## the reaction CH2CH(CH)O* → CHCH(CH)O* + H* on Rh(100)
r2SCAN+rVV10//rev-vdW-DF2 results
remark: not checked against measurements
reaction energy (each species adsorbed separately): 0.03 eV

## dissociation of adsorbed NH3 into adsorbed NH2 and H on F-precovered Ir(211) (14.6 F atoms per nm²), slab cell with a surface area of 1.09 nm²
r2SCAN+rVV10//rev-vdW-DF2 results
remark: not checked against measurements; the layer rearranges into a lower form than its reference; the layer rearranges into a higher form than its reference, and a lower one may exist; the layer has a lower arrangement that the search missed
reaction energy (each species adsorbed separately): 1.37 eV

## bond scission of adsorbed Ni(PF3)4 that gives Ni(PF3)3* and PF3* on the Al-terminated (10-11) surface of Ni2Al3
optB88-vdW//rev-vdW-DF2 results
remark: this method puts whole depositions too far uphill; an adsorbate has partly split
reaction energy (each species adsorbed separately): -2.40 eV

## amorphous SiO2 with a surface F coverage of 4.1 nm⁻², etch step (*O)SiF3 + *Si-F → *O-*Si + SiF4(g) (SiF4 leaving, with a neighbour's F; once the site has reacted with 2 HF), reacting Si initially has nearest neighbors F at 1.56, 1.57 and 1.57 Å and O at 1.60 Å and loses its bond to the one at 1.60 Å, 1.45 nm² cell
r2SCAN+rVV10 results
remark: not checked against measurements; one patch of a glass that a learned potential made; one site of one small amorphous model; the surface is metastable, as it has a lower form
reaction energy (to the adsorbed products, before desorption): 2.15 eV

## RuCl(CO)3* → Ru(CO)3* + Cl* on Al/Ru-terminated RuAl(110)
RPBE//rev-vdW-DF2 results
remark: this method puts whole depositions too far uphill
reaction energy (each species adsorbed separately): 0.04 eV

## reaction Mo(Cp)* → Mo* + (Cp)* on Mo/Si-terminated tetragonal MoSi2(110)
rev-vdW-DF2 results
remark: this method puts whole depositions too far uphill
reaction energy (each species adsorbed separately): 1.72 eV

## CHCHCHCC* dissociation into C2H2* and CHCC* on the Hf/N-terminated HfN(100) surface
optB88-vdW//rev-vdW-DF2 results
remark: not checked against measurements
reaction energy (each species adsorbed separately): 0.81 eV

## dissociation of adsorbed CH2NH2 into adsorbed CH2 and NH2 on Al/Cu-terminated η2-CuAl(001) (axis setting b < c < a)
r2SCAN+rVV10//rev-vdW-DF2 results
remark: not checked against measurements
reaction energy (each species adsorbed separately): -0.26 eV